Computed values

compound, symmetry, case, method, remark, WF [eV], experiment
PtAgO2(010), "C2/m, no. 12", t_film = 7.7 Å, mBEEF, -, 5.4, -
RuPt, R-3m, "(11-20) surface, 8.1 Å film", PBEsol, -, 5.1, -
B1 indium(III) arsenide(110), -, t_film = 4.0 Å, LDA, -, 4.8, "InAs (F-43m): work function = 4.9 eV (single crystal, (110) face, cleaved facet)"
AgCuGa4(101), "P4/mmm, no. 123", t_film = 3.4 Å, PBEsol, -, 4.4, -
IrRh2Zn(100), "I4/mmm, no. 139", t_film = 3.8 Å, PBEsol, -, 5.0, -
V3PtN, C2/m, "(100) surface, 8.8 Å film", HSE06, -, 4.8, -
strontium arsenide (Sr3As2), "Immm, no. 71", "(100) surface plane, t_film = 11.4 Å", r2SCAN, -, 3.1, -
Fe2Co3Pd3(11-20), "P3m1, no. 156", t_film = 6.6 Å, PBEsol, -, 4.6, -
HfZr2TiTe8, "P2/m, no. 10", "freestanding sheet, thickness of 2 layers", HSE06+D3(BJ), -, 4.9, -
V5Ru2, C2/m, "(001) surface, 13.1 Å film", PBEsol, -, 3.9, -
MnCo5Zn2(100), "I4/mmm, no. 139", t_film = 10.0 Å, r2SCAN, -, 4.7, -
SmOs2(10-10), "P6_3/mmc, no. 194", t_film = 4.6 Å, PBEsol, -, 2.9, -
HgSnBi2(110), "Fm-3m, no. 225", t_film = 10.8 Å, WC, doubtful, 4.1, -
AuCoO2, R-3m, "(11-20) surface, 4.3 Å film", PBEsol, doubtful, 5.0, -
Pd5In2Ge(100), "Pbam, no. 55", t_film = 14.0 Å, PBEsol, -, 4.5, -
Nb5Ga3, -, "slab model of the (101) surface, thickness ≈ 11 Å, Ta substituted for the outermost Nb", r2SCAN, -, 4.1, -